Simulation summary

zinc-blende ZnO, S_O defect, in the growth that favours it most | r²SCAN with HSE06 band edges (remark: further charges may be stable) | energy of formation for net charge +2 with the electron chemical potential at the VBM 0.90 eV | energy of formation for net charge +1 with the electron chemical potential at the VBM 1.03 eV
ErAu2 in I4/mmm, No. 139 | r²SCAN | electric field gradient (EFG) Vzz at gold nuclei -12.6 ×10²¹ V/m² | electric field gradient asymmetry η at the gold nucleus 0.00 | Au quadrupolar coupling magnitude 167 MHz | highest pure quadrupole resonance frequency of gold 83.4 MHz
low-barium disilicate, Nd_Ba defect, in the growth that favours it most | r²SCAN with HSE06 band edges (remark: further charges may be stable) | ΔHf (EF = E_VBM + Eg/2) -0.25 eV
LaV2O6(IO3) in Pbcm, No. 57, antisite vanadium on the La sublattice | r²SCAN with HSE06 band edges | transition level ε(+1/0) measured from the VBM 2.27 eV | donor ionization energy (+1/0) 1.68 eV | acceptor ionization energy (0/−1) 3.11 eV | transition level ε(0/−1) measured down from the CBM 0.84 eV
Fe3NiAl4 in P2/m, No. 10 | r²SCAN with spin–orbit coupling | orbital contribution to the Ni magnetic moment with spins oriented along [1 0 −0.16] 0.007 μ_B
CuAgAu2 in I4/mmm, No. 139 | r²SCAN | electric field gradient (EFG) Vzz at gold nuclei 6.61 ×10²¹ V/m² | electric field gradient asymmetry η at the gold nucleus 0.00 | Au quadrupolar coupling magnitude 87.5 MHz | highest pure quadrupole resonance frequency of gold 43.7 MHz
CoNiPd in C2/m, No. 12 | r²SCAN with spin–orbit coupling | MCA constant 1.06 MJ/m³ | magnetic anisotropy ΔE 0.12 meV per magnetic atom | magnetocrystalline anisotropy field μ₀H_A 2.8 T | magnetic hardness parameter 1.19 | theoretical limit of the magnetic energy product (BH)_max 186 kJ/m³
film of rhombohedral BaTiO3(11-20) on KCuO2(110) | r²SCAN+rVV10 with HSE06 band edges | VBO (film − the substrate) 0.05 eV | CBO (film − the substrate) 0.78 eV